Calculated properties

monoclinic In3Au2Sc2 (C2/m) was studied in PET-MAD-S 1.6 (machine-learned potential), where its incompressibility equals 80 GPa.
Within DFT (PBEsol), trigonal Ce2O2S (P-3m1) (+2% biaxial strain parallel to (0001)) is found to have a V/N of 18 A^3/atom.
trigonal CdCuNaS2 (P3m1) (under 3 GPa) was studied in DSH, where its calculated VBM–CBM gap equals 2.1 eV.
tetragonal CuF2 (P4_2/mnm) was studied in MS-B86bl, where its density of states within about 0.2 eV of the Fermi energy equals 1.022 states/eV per atom.
Co2Ag3Al3 (P4/mmm) (at 10 GPa) was studied in DFT-LDA, where its magnetic moment per atom equals 0.0 μ_B/atom.
Within AM05, InAsF6 (R-3) is found to have an electron effective mass of 0.80 m0.
Within r2SCAN meta-GGA, orthorhombic SnCdTi6 (Pmm2) is found to have a crystal density of 6.024 g/cm³, an average nearest-neighbor distance of 2.830 Å, a cell length a of 4.783 Å, a lattice constant b of 5.686 Å, a unit cell dimension c of 5.253 Å and an average distance from the Cd site to its 12 nearest neighbors of 2.944 Å.
Within HSE06 hybrid DFT, orthorhombic GeSiCSn (I2_12_12_1) (ε = +2% along [010], all other strain components zero) is found to have a calculated direct band gap of 1.441 eV, a hole conductivity effective mass (directional harmonic mean) of 0.489 m0, an E(ε) − E(0) of 4.258 meV per atom and a uniaxial stress (tension positive) of 3.846 GPa.
GdZn2SiGe (P4/nmm) was studied in DFT (PBEsol), where its formation enthalpy equals -0.4 eV/atom.
Measurements on ZnO (Fm-3m) find a density of 6.91 g/cm³ (rock salt) and a = 4.27 Å (rock salt, 298 K, high-pressure phase, extrapolated to zero pressure, high-pressure X-ray diffraction). rock-salt ZnO (Fm-3m) was studied in DFT (PBEsol), where its crystal density equals 6.963 g/cm³, its average nearest-neighbor distance equals 2.133 Å, its cell length a equals 4.266 Å and its average distance from the Zn site to its 6 nearest neighbors equals 2.133 Å.
Within PET-OMAD-S (machine-learned potential), tetragonal Pb2Pt5Sc (I4/mmm) is found to have an incompressibility of 66 GPa.
tetragonal GaFeV (I4mm) was studied in PET-OMat-S (machine-learned potential), where its V/N equals 13 A^3/atom.
Within HSE03, rhombohedral CdSnTe2 (R3m) is found to have a calculated direct band gap of 1.510 eV.
Within DFT (PBEsol), monoclinic Ge5Si3C6 (Cm) (+2% biaxial strain parallel to (001)) is found to have a V/N of 13 A^3/atom.
rhombohedral FeMnBi3Sb3O14 (R-3m) was studied in PET-OMat-S (machine-learned potential) (remark: not the ground state), where its V/N equals 13 A^3/atom.
TiWO5 (Pmc21) (+1.5% uniaxial strain along [100]) was studied in DFT (PBEsol), where its cell length a equals 3.432 Å, its lattice constant b equals 11.56 Å, its unit cell dimension c equals 5.654 Å, its crystal density equals 4.614 g/cm³, its average nearest-neighbor distance equals 1.792 Å and its shortest O–neighbor distance in the first coordination shell equals 1.722 Å.
Within DFT-LDA, BiAlB2O6 (C2) (+2.25% shear strain between [100] and [010]) (remark: doubtful) is found to have a hole conductivity effective mass (directional harmonic mean) of 1.932 m0.
InZr2N MAX phase (+1.6% biaxial strain parallel to (0001), zero out-of-plane strain) was studied in DFT (PBEsol), where its density of states within about 0.2 eV of the Fermi energy equals 0.433 states/eV per atom, its E(ε) − E(0) equals 8.352 meV per atom and its mean biaxial stress (tension positive) equals 4.836 GPa.
tetragonal Pd4ScCa2Ge3 (P-4m2) was studied in DFT (PBEsol), where its incompressibility equals 99 GPa.
Within PET-OMat-S (machine-learned potential), trigonal Al2FeV3C2 (P3m1) (remark: without LO-TO splitting) is found to have a highest phonon wavenumber at q = 0 (without LO–TO splitting) of 685 1/cm.
ZrS2 (P63mc) (+0.5% biaxial strain in the (0001) plane) was studied in SCAN+rVV10, where its V/N equals 23 A^3/atom.
rhombohedral AlCdSbSe (R3m) was studied in PBEsol+U, where its calculated VBM–CBM gap equals 0.4 eV.
Within HSE06+D3, Hf4TiSSe9 (Cm) is found to have an average distance from the Ti site to its 6 nearest neighbors of 2.531 Å.
Within v2-sregTM, tetragonal Al2In3B2N7 (I4mm) (under 3 GPa) is found to have a density of states within about 0.4 eV of the Fermi energy of 0.126 states/eV per atom.